At the r²SCAN level, Pd2CuZn2Al (space group Pmc2_1, No. 26) shows a lowest plasma frequency of any direction of 6.77 eV, a highest plasma frequency of any direction of 7.17 eV, a plasma frequency along a of 6.77 eV, a plasma frequency along b of 7.07 eV, a plasma frequency along c of 7.17 eV and a root-mean-square Fermi velocity of 9.18 10⁵ m/s.

At the r²SCAN level, stage-1 LiC6 shows a lowest plasma frequency of any direction of 2.79 eV, a highest plasma frequency of any direction of 6.94 eV, a plasma frequency along a of 6.94 eV, a plasma frequency along b of 6.94 eV, a plasma frequency along c of 2.79 eV and a root-mean-square Fermi velocity of 8.58 10⁵ m/s.

According to r²SCAN, Ta3Ge2 (space group P4/mbm, No. 127) has a lowest plasma frequency of any direction of 2.89 eV, a highest plasma frequency of any direction of 4.32 eV, a plasma frequency along a of 4.32 eV, a plasma frequency along b of 4.32 eV, a plasma frequency along c of 2.89 eV and a root-mean-square Fermi velocity of 4.26 10⁵ m/s.

According to r²SCAN, NbMnCo2 (space group Fm-3m, No. 225) has a lowest plasma frequency of any direction of 3.89 eV, a highest plasma frequency of any direction of 3.89 eV, a plasma frequency along a of 3.89 eV, a plasma frequency along b of 3.89 eV, a plasma frequency along c of 3.89 eV and a root-mean-square Fermi velocity of 3.88 10⁵ m/s.

At the r²SCAN level, HfBeSi (space group Pmmm, No. 47) shows a lowest plasma frequency of any direction of 2.60 eV, a highest plasma frequency of any direction of 2.95 eV, a plasma frequency along a of 2.81 eV, a plasma frequency along b of 2.60 eV, a plasma frequency along c of 2.95 eV and a root-mean-square Fermi velocity of 6.13 10⁵ m/s.

According to r²SCAN, Ta2In2CS2 (space group R-3m, No. 166) has a lowest plasma frequency of any direction of 2.57 eV, a highest plasma frequency of any direction of 6.85 eV, a resistivity times mean free path of 14.3 10⁻¹⁶ Ω m², a resistivity times mean free path, along the best axis of 10.5 10⁻¹⁶ Ω m², a resistivity times mean free path, along the worst axis of 50.6 10⁻¹⁶ Ω m² and a root-mean-square Fermi velocity of 8.77 10⁵ m/s.

According to PBEsol, MgZn2Al2Ge2 (space group P-3m1, No. 164) has a lowest plasma frequency of any direction of 2.46 eV, a highest plasma frequency of any direction of 4.95 eV, a plasma frequency along a of 4.95 eV, a plasma frequency along b of 4.95 eV, a plasma frequency along c of 2.46 eV and a root-mean-square Fermi velocity of 9.40 10⁵ m/s.

At the r²SCAN level, TaW2 (space group Fmmm) shows a lowest plasma frequency of any direction of 6.58 eV, a highest plasma frequency of any direction of 7.18 eV, a plasma frequency along a of 7.18 eV, a plasma frequency along b of 6.97 eV, a plasma frequency along c of 6.58 eV and a root-mean-square Fermi velocity of 8.57 10⁵ m/s.

According to r²SCAN, Sr3Ti3O8 (space group Pmmm, No. 47) has a lowest plasma frequency of any direction of 1.25 eV, a highest plasma frequency of any direction of 3.66 eV, a plasma frequency along a of 2.00 eV, a plasma frequency along b of 3.66 eV, a plasma frequency along c of 1.25 eV and a root-mean-square Fermi velocity of 3.60 10⁵ m/s.

At the r²SCAN level, Hf4Al3SiC7 (space group P3m1) shows a lowest plasma frequency of any direction of 0.33 eV, a highest plasma frequency of any direction of 3.70 eV, a plasma frequency along a of 3.70 eV, a plasma frequency along b of 3.70 eV, a plasma frequency along c of 0.33 eV and a root-mean-square Fermi velocity of 8.42 10⁵ m/s.

At the r²SCAN level, La2AlBr3 (space group P-3m1) shows a lowest plasma frequency of any direction of 0.01 eV, a highest plasma frequency of any direction of 2.59 eV, a plasma frequency along a of 2.59 eV, a plasma frequency along b of 2.59 eV, a plasma frequency along c of 0.01 eV and a root-mean-square Fermi velocity of 3.13 10⁵ m/s.